Simulation summary

1. SiO2/Si(001) interface, O atom (bonded to 2 Si at 1.61 to 1.62 Å with an angle of 131°; 3.4 Å from the defect's centre; 1.4 Å into the amorphous SiO2 from the interface) at a Si dangling bond (backed by three Si, a model of the Pb1 centre) (charge 0; spin moment 1 μB; 0.7 Å into the Si from the interface) in a stack: HSE06 (remark: one small model of the interface) ground-state IAO charge of O -0.91 e
2. HfO2/SiO2/Si(001), O atom (bonded to 2 Si at 1.64 to 1.68 Å and 1 Hf at 2.54 Å; 0.9 Å into the amorphous SiO2 from the SiO2/HfO2 interface nearest the channel's lower face) in a stack: HSE06 (remark: one small model of the interface) ground-state IAO charge of O -0.89 e